Calculated properties

B3LYP-D4/C-PCM with no outer waters run on Sn(C2O4)(OH)3(H2O)⁻ (aq), distorted octahedral, singlet, ligand bound by 2 carboxyl O; ligand, in any protonation state: oxalate finished: shortest bond length from Sn to the ligand's carboxyl O = 2.131 Å, longest bond length from Sn to the ligand's carboxyl O = 2.139 Å, shortest bond length from Sn to hydroxide = 2.018 Å, longest bond length from Sn to hydroxide = 2.025 Å, bond length from Sn to water = 2.321 Å